1. tausonite (SrTiO₃), Cd substituting for Sr (Cd_{Sr}), with the pure elements as reservoirs: r2SCAN with HSE06 band edges (remark: not checked against measurements) formation energy with Fermi level in mid gap 5.24 eV, most stable charge with Fermi level in mid gap 0.00 e
2. aqueous reaction Si(OH)2(OSiH3)(C(CH3)3) + H3PO4 → Si(OH)2(C(CH3)3)(OP(O)(OH)2) + SiH3(OH), undissociated molecules at 1 mol/L in pure water, no explicit solvent: LC-ωPBE-D3(BJ)/SMD//B3LYP-D4 (remark: checked against only a few measurements) Gibbs energy of reaction at 25 °C 6.4 kJ/mol
3. amorphous oxide of In and Zn in the atomic ratio 1:5, Zn atom (bonded to 5 O and 1 H; to 4 O without the defect; 2.13 Å from the defect) at an O vacancy with one H 4.0 Å away (charge -1; as H on metal; the missing O was bonded to 4 Zn; the metals nearest to the vacant site are In at 1.9 Å, Zn at 2.0 Å, Zn at 2.0 Å, Zn at 2.0 Å and In at 3.2 Å): r²SCAN (remark: such values missed their lab check; a learned potential made the glass; it may ionize in a larger cell; metals trap two of the electrons, and in HSE06 such forms are almost never as stable as charge +1) quadrupole coupling C_Q of ⁶⁷Zn -17.3 MHz, field-gradient asymmetry η 0.86
4. [Pd(C₂H₇NO)₂]²⁺(aq), square planar, singlet, ligand bound by 2 alcohol OH and 2 amine N, protonated at coordinated alcohol O ×2; ligand, in any protonation state: ethanolamine: B3LYP-D4/C-PCM with no outer waters bond length from Pd to the ligand's amine N 2.026 Å, bond length from Pd to the ligand's alcohol OH 2.090 Å
5. fluorinated (10-10)-oriented wurtzite ZnO, fluorine areal density 11.9×10¹⁴ cm⁻², ligand transfer F* + MoO2Cl2 → Cl* + MoO2FCl, which hands Cl to a top Zn atom (originally bonded to 4 F and 1 O), 1.34 nm² cell: HSE06-D3(BJ)//r2SCAN+rVV10 (remark: r2SCAN+rVV10 missed its lab check on barriers; a lower path may exist; a more strongly bound state lies off this path; includes a rearrangement after desorption; other bonds change too; the surface is metastable, as it has a lower form) overall barrier (largest rise from any state to a later one, desorption included) 0.42 eV
6. gaseous SiMe3(CH2tBu), name: trimethyl(neopentyl)silane: binary-encounter-Bethe (BEB) theory on Hartree-Fock orbitals with an ωB97M-V threshold (remark: this method missed its lab check) peak total electron-impact ionization cross section 25.1 Å²
7. a-SiO₂ with an areal Si-CH₃ density of 4.1 per nm², one impact of a neutral 25 eV Xe atom, incident along the normal, on a line that passes 0.98 Å from H 1.2 Å above the top and 1.54 Å from H 1.4 Å above the top, slab at 0 K: r2SCAN molecular dynamics (remark: the total energy wasn't well conserved; one trajectory, not a mean; a learned potential made the glass) kinetic energy of the atoms that stay (at the run's end, after 896 fs) 3.56 eV, gain in potential energy (at the run's end, after 896 fs) 3.34 eV, energy carried off by the damping that stands for the surrounding solid (at the run's end, after 896 fs) 20.64 eV
8. amorphous In-Ga-Zn oxide (In:Ga:Zn = 1:3:6), Zn atom (bonded to 4 O; 3.71 Å from the defect) at interstitial H (charge -1; as H on metal; nearest metals Zn at 1.7 Å, Zn at 1.7 Å, Zn at 3.1 Å, Zn at 3.1 Å and Zn at 3.3 Å): r²SCAN (remark: such values missed their lab check; a learned potential made the glass; usually not the lowest form at this charge) quadrupole coupling C_Q of ⁶⁷Zn 11.4 MHz, field-gradient asymmetry η 0.62
9. gaseous RuI2, name: ruthenium diiodide: binary-encounter-Bethe (BEB) theory on Hartree-Fock orbitals with an ωB97M-V threshold (remark: not checked against measurements; its ionization threshold is unsure) total electron-impact ionization cross section at 10 eV 0.0418 Å²
10. adsorbate-free Ru(0001), O atom (bonded to C; one of 2 alike) of intact adsorbed dicobalt hexacarbonyl tert-butylacetylene, coverage 0.63 per nm²: PBEsol ΔSCF on r2SCAN+rVV10 geometries (remark: its lab check passed, but had no case like this; partly dissociated, with a bond stretched by over 18%; a charge-transfer final state, so the main line may lie higher) core-level O 1s binding energy (from the Fermi level, calibrated to one measured line) 532.43 eV
11. amorphous oxide of In and Zn in the atomic ratio 5:1, O atom (bonded to 4 In at 2.16 to 2.45 Å), defect-free, quenched sample 3: HSE06 on r2SCAN geometries (remark: such values missed their lab check; a learned potential made the glass) quadrupole coupling C_Q of ¹⁷O 3.61 MHz
12. lone Ir adatom on stepped Pd(111) at the B step (triangular microfacet): transition-state theory on r2SCAN+rVV10 with PBEsol's prefactor (remark: this method missed its lab check on barriers; the adatom is metastable, as it's lower once it enters or rearranges the surface; the slab's magnetism may be an artefact) rate per path of descending the step by a hop (25 °C) 170 s⁻¹, rate per path of descending the step by a hop (100 °C) 18000 s⁻¹, rate per path of descending the step by a hop (250 °C) 3.7e+06 s⁻¹, rate per path of descending the step by a hop (400 °C) 7e+07 s⁻¹